Simulation summary

GGA-PBE run on ordered W0.75Mo0.25O3 (P4, #75), Ta at the W position (site 3 of 3), site fraction 1/6 (remark: doubtful) finished: substitution energy = -0.51 eV
optB88-vdW run on ordered Cd0.5Zn0.5S (P3m1, #156), neutral O interstitial defect, 36-atom supercell, elemental reference states (remark: doubtful: it includes the strain energy of another functional's geometry) finished: formation energy = 0.09 eV
GGA-PBEsol run on hafnium tin oxide (HfSnO4) (P21/m, #11), (001) facet, 13.6 Å thick finished: calculated smallest direct gap = 2.086 eV
PBE+D3 run on Ga4AlPAs4 (I-4m2, #119), (100) facet, 4.0 Å thick finished: surface energy = 0.70 J/m²
GGA-PBEsol run on titanium(IV) carbide (TiC) (P63/mmc, #194), (10-10) facet, 12.4 Å thick finished: calculated band gap = 0.00 eV
r2SCAN meta-GGA run on copper indium aluminum oxide (Cu2InAlO4) (C2/m, #12), neutral O monovacancy (next to 2 Al, 1 Cu and 1 In), (001) biaxial strain ε = -0.5% (indexed on the ordered crystal's axes), 32 atoms per cell, elemental reference states (remark: doubtful: it includes the strain energy of another functional's geometry) finished: formation energy = 4.33 eV
PBE+D3 run on K2RbBi intermetallic (Fm-3m, #225) finished: formation energy = -0.39 eV per atom
PET-OMAD-S (machine-learned potential) run on Pb4TeSe3 (Pm-3m) finished: volume = 29.8 Å³ per atom
DFT-LDA run on SnGe5C6 (P31m, #157) finished: formation energy = 0.47 eV per atom
r2SCAN meta-GGA run on alpha-Sn (Fd-3m), neutral Cu interstitial, 32-atom cell finished: density of states within about 0.4 eV of the Fermi level = 0.133 states/eV per atom
vdW-DF-cx run on gallium(III) antimonide (GaSb), slab model of the (100) surface, thickness ~11 Å, Bi replacing the outermost Sb atoms finished: work function = 3.80 eV
GGA-PBEsol run on silicon(IV) oxide (SiO2) (P21, #4), (100) facet, 4.4 Å thick finished: surface energy = 0.57 J/m² [expt.: SiO2 (amorphous): mean surface energy = 0.27 J/m² (surface enthalpy)]
DFT-LDA run on Sc2SeTe2 (P-6m2, #187), neutral native Sc interstitial, 35-atom supercell (remark: doubtful) finished: density of states within about 0.4 eV of the Fermi level = 0.415 states/eV per atom
MACE-MPA-0 (machine-learned potential) run on TaNb2Co8Al intermetallic (Cm, #8) finished: volume = 12.4 Å³ per atom
GGA-PBE run on BaSrTiZrO6 (F-43m), Bi substituting for Ti, 1 in 4 (remark: doubtful: it includes the strain energy of another functional's geometry) finished: substitution energy = 7.97 eV
DFT-LDA run on ordered Sc0.5Al0.5N (R-3m, #166) finished: calculated widest gap near the Fermi level = 0.403 eV, calculated gap between filled and empty levels = 0.403 eV
B3LYP run on MnNiP2S6 (C2, #5) finished: calculated widest gap near the Fermi level = 2.313 eV, calculated gap between filled and empty levels = 2.313 eV, largest spin moment on one atom = 4.377 μB
GGA-PBEsol run on Hf3ZrO8 (I-42m), neutral O vacancy (10-fold site), 24-atom cell finished: mean outward shift of the defect site's first shell of neighbours = -0.060 Å, largest shift of a host atom = 0.211 Å
GGA-PBEsol run on ordered ZnS0.5Se0.5 (Pmn21, #31), Br at the S position, site fraction 1/8 finished: substitution energy = 1.86 eV
HSE06 hybrid DFT run on SnSi3C4 (P3m1), (11-20) surface, 8.0 Å film finished: ionization potential = 5.52 eV
r2SCAN meta-GGA run on vacancy-ordered double perovskite cesium hexabromostannate(IV), (111) facet, 18.7 Å thick finished: mean distance to the nearest neighbour = 2.898 Å, distance between the film's outermost nuclei = 15.72 Å, shortest distance between two atoms = 2.621 Å
GGA-PBEsol run on titanium tungsten palladium silicide (TiWPd2Si4) (P4/mmm, #123), neutral W monovacancy, 32-atom supercell, elemental reference states finished: formation energy = 0.82 eV
RPBE run on Si2GeSn (P3m1), neutral Si vacancy (next to 1 Si and 3 Sn), 36-atom cell finished: density of states within about 0.4 eV of the Fermi level = 0.178 states/eV per atom
SevenNet-0 (machine-learned potential) run on FeSi-type ruthenium monosilicide (P213, #198), neutral H interstitial defect, 32-atom supercell, Si-rich conditions finished: formation energy = 0.64 eV
HSE06 hybrid DFT run on tin titanium oxide (SnTiO4) (I41md, #109) finished: calculated smallest direct gap = 3.265 eV
PET-OMAD-S (machine-learned potential) run on TaNb2CN2 (Immm, #71) finished: shear modulus (Hill average) = 151.7 GPa, Young's modulus (Hill average) = 387.9 GPa
PBEsol+D3 run on rubidium calcium zinc fluoride (Rb2CaZnF6) (P4/mmm, #123), neutral Rb monovacancy, 30-atom supercell, elemental reference states (remark: doubtful: it includes the strain energy of another functional's geometry) finished: formation energy = 7.17 eV
GGA-PBE run on Ga4AlP4N (Cm, #8) finished: formation energy = -0.38 eV per atom
GGA-PBE run on tungsten silicide (WSi2), slab model of the (110) surface, thickness ~9 Å, Nb replacing the outermost W atoms finished: work function = 3.71 eV
WC run on NiCu intermetallic (C2/m, #12), (110) facet, 7.1 Å thick finished: density of states within about 0.2 eV of the Fermi level = 1.212 states/eV per atom, spin polarisation near the Fermi level = -68.50 %, largest spin moment on one atom = 0.573 μB
MACE-MPA-0 (machine-learned potential) run on iron vanadium nitride (Fe2VN3) (P3m1, #156) finished: volume = 9.9 Å³ per atom
r2SCAN meta-GGA run on C14 W2Ni3Si, (10-10) facet, 12.3 Å thick (remark: doubtful: it includes the strain energy of another functional's geometry) finished: surface energy = 3.17 J/m²